With PBEsol, with HSE06's band energies, we obtain for BaSi7P10 [P1] a holes' density-of-states mass on HSE06's bands of 2.35 mₑ and a weighted electron mobility, the mobility times the density-of-states mass to the power 3/2 of 61 cm²/(V s).